Simulation summary

an InAg$_{2}$Au(100) slab in I-4m2, no. 119 (6.3 Å film) was studied in r²SCAN, where its mean nearest-neighbor separation equals 2.882 Å, its slab thickness d between the centres of the outermost atoms equals 4.664 Å and its shortest interatomic contact equals 2.833 Å.
Within r²SCAN, an AlCu$_{4}$WTi$_{2}$(010) slab in P2$_{1}$/m, no. 11 (8.4 Å film) is found to have a mean nearest-neighbor separation of 2.501 Å, a slab thickness d between the centres of the outermost atoms of 6.652 Å and a shortest interatomic contact of 2.431 Å.